the reaction H2O* → OH* + H* on Rh(111) precovered with 1.9 acac per nm², 1.57 nm² cell, acac: acetylacetonate / optB88-vdW//rev-vdW-DF2 (remark: the same calculation in rev-vdW-DF2 missed its lab check on clean surfaces' barriers; the clean surface's cell may differ in width) / change in transition-state energy from the clean surface, with both energies relative to the gas -0.23 eV
the reaction SiH3Cl* → SiH3* + Cl* on Si-terminated TaSi2(10-12) precovered with 7.9 Br per nm², 1.53 nm² cell / r2SCAN+rVV10//rev-vdW-DF2 (remark: the same calculation in rev-vdW-DF2 missed its lab check on clean surfaces' barriers; the layer has a lower arrangement that the search missed; the surface itself rearranges; the layer rearranges into a higher form than its reference, and a lower one may exist; may include a further rebuilding of the surface; it binds differently on the clean surface) / change in transition-state energy from the clean surface, with both energies relative to the gas 2.52 eV
surface step CoH(PF₃)₄(ads) → CoH(PF₃)₃(ads) + PF₃(ads) on Co/Si-terminated CoSi(100) with a preadsorbed I coverage of 3.8 nm⁻², supercell area of 1.56 nm² / optB88-vdW//rev-vdW-DF2 (remark: the same calculation in rev-vdW-DF2 missed its lab check on clean surfaces' barriers; the search may have missed a lower arrangement of the layer; the clean surface's value is doubtful) / change in transition-state energy from the clean surface, with both energies relative to the gas 0.75 eV
reaction AlH₃(N(CH₃)₃)* → AlH₃* + N(CH₃)₃* on Ru(0001) precovered with 9.8 O per nm², supercell area of 1.02 nm² / rev-vdW-DF2 (remark: this method missed its lab check on clean surfaces' barriers; the barrier may be too high, as the path starts above the reactants' lowest state) / change in transition-state energy from the clean surface, with both energies relative to the gas 0.75 eV
reaction TiCpCl3* → TiCpCl2* + Cl* on Al-terminated γ-TiAl(110) precovered with 5.8 C2H5 per nm², supercell area of 1.37 nm² / optB88-vdW//rev-vdW-DF2 (remark: the same calculation in rev-vdW-DF2 missed its lab check on clean surfaces' barriers; the surface itself rearranges; the layer rearranges into a higher form than its reference, and a lower one may exist; may include a further rebuilding of the surface; a lower path, on which other bonds change too, may exist; it binds differently on the clean surface; the clean surface's value is doubtful) / change in transition-state energy from the clean surface, with both energies relative to the gas 1.85 eV
Mo(CH₂CHCH₂)₄(a) → Mo(CH₂CHCH₂)₃(a) + CH₂CHCH₂(a) on oxygen-precovered molybdenum (110) at 11.4 O nm⁻², supercell area of 1.75 nm² / optB88-vdW//rev-vdW-DF2 (remark: the same calculation in rev-vdW-DF2 missed its lab check on clean surfaces' barriers; the layer has a lower arrangement that the search missed; it binds differently on the clean surface) / change in transition-state energy from the clean surface, with both energies relative to the gas 2.26 eV
the reaction RhCl3* → RhCl2* + Cl* on Al/Rh-terminated RhAl(110) precovered with 5.9 Cl per nm², 1.01 nm² cell / optB88-vdW//rev-vdW-DF2 (remark: the same calculation in rev-vdW-DF2 missed its lab check on clean surfaces' barriers; the saddle has no imaginary mode on a rigid slab) / change in transition-state energy from the clean surface, with both energies relative to the gas 1.43 eV
reaction HI* → H* + I* on Si-terminated PtSi(011) (axes b < a < c) precovered with 6.3 I per nm², supercell area of 1.58 nm² / optB88-vdW//rev-vdW-DF2 (remark: the same calculation in rev-vdW-DF2 missed its lab check on clean surfaces' barriers; the surface itself rearranges; the clean surface's value is doubtful) / change in transition-state energy from the clean surface, with both energies relative to the gas 0.96 eV
the reaction Al(C2H5)3* → Al(C2H5)2* + C2H5* on Al-terminated θ-CuAl2(001) precovered with 2.2 Me-amd per nm², 1.83 nm² cell, Me-amd: N,N'-dimethylacetamidinate / rev-vdW-DF2 (remark: this method missed its lab check on clean surfaces' barriers; the layer has a lower arrangement that the search missed; the barrier may be too high, as the path starts above the reactants' lowest state; the saddle has no imaginary mode on a rigid slab; the layer rearranges into a higher form than its reference, and a lower one may exist; the clean surface's cell may differ in width) / change in transition-state energy from the clean surface, with both energies relative to the gas 0.43 eV
the reaction CH3OH* → CH3* + OH* on Ir(211) precovered with 1.6 (Cp) per nm², 1.82 nm² cell / RPBE//rev-vdW-DF2 (remark: the clean surface's cell may differ in width) / change in transition-state energy from the clean surface, with both energies relative to the gas 0.17 eV
SiH₃CH₃(a) → SiH₂CH₃(a) + H(a) on Si-terminated Mo₃Si(110) predosed to a coverage of 5.9 I atoms/nm², supercell area of 1.35 nm² / rev-vdW-DF2 (remark: this method missed its lab check on clean surfaces' barriers; the layer rearranges into a higher form than its reference, and a lower one may exist; getting through the layer probably has a higher barrier; it binds differently on the clean surface) / change in transition-state energy from the clean surface, with both energies relative to the gas 1.33 eV
AlCl₃* → AlCl₂* + Cl* step on a NiAl(110) slab with Al/Ni termination and 1.2 iPr-amd per nm² already adsorbed, 1.64 nm² cell, iPr-amd: N,N'-diisopropylacetamidinate / RPBE//rev-vdW-DF2 (remark: the barrier may be too high, as the path starts above the reactants' lowest state; the clean surface's cell may differ in width) / change in transition-state energy from the clean surface, with both energies relative to the gas 0.81 eV